## Sc3TeCl7 (P3m1, no. 156)
r2SCAN+rVV10 results
ab-plane hole mass: 2.5 m₀
mh* along c: 5.7 m₀

## Na2TlHoBr6 (R3, no. 146)
r2SCAN+rVV10 shifted to the HSE06 gap results
refractive index at 589 nm (E ⊥ c): 1.91
refractive index nc at 589 nm: 1.89

## C15H5BBr2Cl4F2N2O (P-1, no. 2)
r2SCAN+rVV10 results
calculated band gap: 1.66 eV

## VRuB (P-62m), 99Ru Mössbauer spectrum
DFT-r2SCAN results
Ru isomer shift relative to Ru metal: 0.01 mm/s
e²qQ for Ru: 0.60 mm/s
ruthenium electric field gradient (Vzz): 7.69 ×10²¹ V/m²
ηQ(Ru): 0.08

## Yb2Au (Pnma, no. 62)
DFT-r2SCAN results
imaginary part of the interband dielectric function at 0.5 eV: 78
imaginary part of the interband dielectric function at 0.75 eV: 50
imaginary part of the interband dielectric function at 1 eV: 33
imaginary part of the interband dielectric function at 1.25 eV: 24
imaginary part of the interband dielectric function at 1.5 eV: 19
imaginary part of the interband dielectric function at 2 eV: 18

## C4H4KN3O5 (P2_1/c, no. 14)
r2SCAN+rVV10 results
n(N 2p) per atom summed over filled states: 3.3
centroid of the occupied N 2p PDOS (E_VBM = 0): -4.19 eV
n(H 1s) per atom summed over filled states: 0.4
centroid of the occupied H 1s PDOS (E_VBM = 0): -7.05 eV

## ScHf4TaGe4 (P4/m, no. 83)
DFT-r2SCAN results
elastic modulus c11: 272 GPa
elastic modulus c12: 70.7 GPa
elastic modulus c13: 94.5 GPa
elastic modulus c33: 222 GPa
elastic modulus c44: 106 GPa
elastic modulus c66: 75.5 GPa

## Ta5Mo (P2/m, no. 10)
DFT-r2SCAN results
n(Ta 5d) per atom summed over filled states: 4.0
barycentre of the filled part of the Ta 5d band referenced to the Fermi energy: -1.84 eV
n(Mo 4d) per atom summed over filled states: 5.3
barycentre of the filled part of the Mo 4d band referenced to the Fermi energy: -2.04 eV

## La3AuSiS7 (P63)
DFT-r2SCAN results
average QTAIM atomic volume of La: 20.9 Å3
average QTAIM atomic volume of Au: 19.9 Å3
average QTAIM atomic volume of Si: 5.5 Å3
average QTAIM atomic volume of S: 27.1 Å3

## La2Pd3 (Cmce, no. 64)
DFT-r2SCAN results
R(450 nm): 47 %
R(550 nm): 45 %
R(633 nm): 52 %
R(650 nm): 52 %

## Na2USe4 (Cmmm, no. 65)
DFT-HSE06 results
calculated direct gap Eg^dir: 1.54 eV
calculated E_gap with SO coupling: 0.95 eV
calculated min. direct gap (incl. SOC): 1.24 eV

## CaLa2Rh9 (R-3m, no. 166)
DFT-r2SCAN results
shortest Rh–Rh bond length: 2.59 angstrom
shortest La–Rh bond length: 3.05 angstrom
shortest Ca–Rh bond length: 3.06 angstrom

## Ta3SBr4Cl3 (P3m1, no. 156)
DFT-HSE06 results
calculated band gap: 1.71 eV

## SnNb6S8 (P-3, no. 147), 119Sn Mössbauer spectroscopy
DFT-r2SCAN results
Sn IS vs. CaSnO3 or SnO2: 3.61 mm/s
ΔEQ(Sn): 3.66 mm/s
tin electric field gradient (Vzz): -44.1 ×10²¹ V/m²
ηQ(Sn): 0.00

## C4H6ClLiN2 (Pca2_1, no. 29)
r2SCAN+rVV10 results
elastic modulus c44: 2.4 GPa
elastic modulus c55: 2.5 GPa
elastic modulus c66: 5.1 GPa

## Y3AgGa2 (P-3m1, no. 164)
DFT-r2SCAN results
compression modulus: 72 GPa